crystal, symmetry, functional, result
Rb2MnF5, P4/mmm, r2SCAN+U, gap slope with pressure 12.6 meV/GPa; calculated gap slope with log volume -0.28 eV; calculated least direct gap slope with log volume -0.31 eV; log moment slope with log volume 0.02; hydrostatic bulk modulus 22.2 GPa
SrCaHf2O6, Imm2, r2SCAN, gap slope with pressure 6.8 meV/GPa; calculated gap slope with log volume -1.16 eV; calculated least direct gap slope with log volume -1.16 eV; hydrostatic bulk modulus 170 GPa